First-principles data

- Li4Ni2OF7 (space group Cm): r²SCAN+U formation energy -2.57 eV/atom
- Sr₂Pb₂ErCu₃O₈ (space group P4/mmm): r2SCAN meta-GGA formation energy -1.93 eV/atom
- MnCu₃Au₂ (space group Fddd): r2SCAN meta-GGA formation energy -0.10 eV/atom
- Ca₂Bi₁₀O₁₇ (space group P1): r²SCAN+rVV10 formation energy -1.59 eV/atom
- Mn₂Rh₅SnB₂ (space group P4/mbm): r2SCAN meta-GGA formation energy -0.52 eV/atom
- ScNi₂Si₃ (space group I4/mmm): r2SCAN meta-GGA formation energy -0.68 eV/atom
- Rb2RhCl6 (space group Fm-3m): r²SCAN+rVV10 formation energy -1.53 eV/atom
- Np₂Be₄AlSi₃ (space group P-4m2): r2SCAN meta-GGA formation energy -0.35 eV/atom
- Sr₃PtAg₃ (space group C2/m): r2SCAN meta-GGA formation energy -0.42 eV/atom
- Cs₂TlLaF₆ (space group P2₁/c): r2SCAN meta-GGA formation energy -3.30 eV/atom
- Cu₆ZnFe₂Sn₃S₁₂ (space group I-4): r2SCAN meta-GGA formation energy -0.51 eV/atom
- Sr2Zn5Ga (space group Cmcm): r2SCAN meta-GGA formation energy -0.28 eV/atom
- BaSrMgAsP (space group Cmc21): r²SCAN+rVV10 formation energy -1.23 eV/atom
- NaCo₂AlF₈ (space group P2/m): r²SCAN+U formation energy -2.96 eV/atom
- Ca₃Ni₈Pt (space group R-3m): r2SCAN meta-GGA formation energy -0.26 eV/atom
- Sc₅NiTe₂ (space group Pbam): r2SCAN meta-GGA formation energy -0.75 eV/atom